Compound, Symmetry, Method, Remark, Effective mass of electrons [m₀]
CdK₂SiTe₄, "I4̄2m, #121", DFT-PBEsol, -, 0.33
MoCs₂Cl₅, "P4/mmm, #123", DFT (r2SCAN), not the ground state; doubtful, 0.48
Sr3PBr3, Pm-3m, DFT (LDA), -, 0.34
SrLi₂Se₂, "P3̄m1, #164", TASK, -, 0.63
CdPb2Zn2Se5, R3m, hybrid DFT (HSE06), -, 0.62
Y₃Si₂N₃O₄, "I4̄m2, #119", r²SCAN+D3(BJ)-ATM, -, 0.45
Ca2PCl, R-3m, GLLB-SC, -, 0.50
Cu2CdSiTe3Se, Cm, DFT (r2SCAN), doubtful, 0.10
BiCu₂CsCl₆, "R3̄, #148", DFT (r2SCAN), -, 0.76
ZrLiNaF₆, "P312, #149", DFT-PBEsol, doubtful, 5.67
GeSeSO₈, "Cm, #8", rVV10, -, 0.65
AgAl₄LaS₈, "R3m, #160", DFT (r2SCAN), -, 0.38
ZnBeS₂, "P4̄m2, #115", DFT (r2SCAN), -, 0.41
LaAcK₂S₄, "P2/m, #10", r²SCAN+D3(BJ), doubtful, 0.65
BSiPN₄, "R3, #146", PBEsol+D3(BJ), -, 1.57
VLiNaKTe₄, "I4̄, #82", DFT-PBEsol, -, 0.60
Ca₂BaBr₆, "P3̄1m, #162", DFT-PBEsol, -, 0.34
ZnBeCd₂S₂Se₂, "Pm, #6", DFT (LDA), -, 0.14
Al₂Ga₃P₃As₂, "R3m, #160", DFT-PBEsol, -, 0.35
AlB₃P₂As₂, "Cmm2, #35", hybrid DFT (HSE06), -, 0.42
Zn₂Mg₃O₅, "C2/m, #12", DFT-PBEsol, -, 0.28
BiZn₃I₃, "Pm, #6", MS-PBEl, -, 0.08
C4F12P2, P-1, r²SCAN+D3(BJ), doubtful, 3.89
BiZnCaBaAs, "Cmc2₁, #36", mBEEF, doubtful: the gap is so narrow that the bands may be inverted, 0.11